Simulation summary

When Ni2AgIn2 (P-3m1) is calculated with PET-OMat-S (machine-learned potential), the min. optical phonon freq. at Γ (imag. as negative) is 55.47 cm⁻¹.